crystal	space group	system	functional	remark	result
Lu2AgTl	Fm-3m	-	r²SCAN	-	atomic volume 24 Å³ per atom
tetragonal FeNi2Ge	P4/mmm, #123	-2% isotropic strain within the (001) plane	PBEsol	not the ground state	unit cell dimension a 3.460 Å; c lattice constant 3.654 Å; mass density 9.333 g/cm3; mean NN distance 2.447 Å; shortest Ni–X distance (X in the first shell) 2.447 Å; longest Ni bond length in the first coordination shell 2.516 Å